At the r²SCAN level, a (010)-oriented Mn2RhPd2 surface (Cmmm) shows a surface energy of 1.53 J/m2.
At the the RPA on formation and cohesion (on r2SCAN's orbitals) level, pyrochlore Y2Ti2O7 (remark: from hcp Ti) shows a formation energy by the RPA of -3.60 eV per atom. In the lab, it shows a formation enthalpy of -3874 kJ/mol (298 K).
At the r²SCAN level, Sc2Pt3Si2 (Pbam) shows a density of 10.82 g/cm³, an energy above competing phases of -35 meV/atom, a cohesive energy of 6.19 eV/atom and a states at Fermi level of 0.17 per eV per atom.
At the r2SCAN+U+rVV10 level, BiNi2AlO6 (R3) shows a volume of 10.4 Å³/atom.